Calculated properties

We ran r2SCAN meta-GGA on hcp zinc in P63/mmc and found that its lowest Γ-point phonon frequency excluding acoustic modes (imaginary reported as negative) is 78.83 cm^-1.

We ran TASK on GeSc2Se2Te2 in I-4m2 (biaxial ε_∥ = -3.6%, (001) plane) and found that its m_e* is 0.44 m0.